First-principles data

We ran rev-vdW-DF2 on MnNiS2 (R3m, rhombohedral) (remark: not the ground state) and found that its average volume per atom is 16.9 Å³/atom.